Calculated properties

According to DFT-r2SCAN, the Ti4Ir3(01-1) surface (P-1) (remark: perhaps lowered by a distortion) has a surface energy of 2.09 J/m2. At the DFT-r2SCAN level, the Ti2Ni-type Hf2Co(111) surface (NM calculation) (remark: perhaps lowered by a distortion) shows a surface energy of 2.01 J/m2. At the DFT-r2SCAN level, the CsAu3Ga2(011) surface (Pnma) shows a surface energy of 0.52 J/m2. At the DFT-r2SCAN level, the AcRh6Sn4(30-31) surface (P-6m2) shows a surface energy of 1.47 J/m2. At the r²SCAN+rVV10 level, the Tl5Hg2Te5(201) surface (C2/m) shows a surface energy of 0.33 J/m2. According to DFT-r2SCAN, the Nb4MoMn(111) surface (P4/mmm) (NM calculation) has a surface energy of 2.69 J/m2. At the DFT-r2SCAN level, the Li2Tl2GeTe4(110) surface (Fmm2) shows a surface energy of 0.22 J/m2. According to r²SCAN+rVV10, the (100) surface of Nb6MoRu (I4/mmm) has a surface energy of 2.87 J/m2. According to DFT-r2SCAN, the MgBeSe2(110) surface (I-42d) has a surface energy of 0.51 J/m2. According to DFT-r2SCAN, the (100) surface of ScMn4Ga4Al4 (I4/mmm) has a surface energy of 1.34 J/m2. According to DFT-r2SCAN, the (111) surface of HoCoGe3 (Cmmm) (no spin) has a surface energy of 1.30 J/m2. According to DFT-r2SCAN, the UIr2Si2(001) surface (I4/mmm) has a surface energy of 1.81 J/m2. At the DFT-r2SCAN level, the Pd2AsSe(100) surface (P21/c) shows a surface energy of 0.39 J/m2. At the DFT-PBEsol level, the inverse perovskite Ti3InN(211) surface shows a surface energy of 2.24 J/m2. According to r²SCAN+rVV10, the Sr2In2SnS7(100) surface (P21/m) has a surface energy of 0.61 J/m2. According to DFT-r2SCAN, the (321) surface of Sc4C3 (I-43d) (remark: may be polar) has a surface energy of 2.01 J/m2.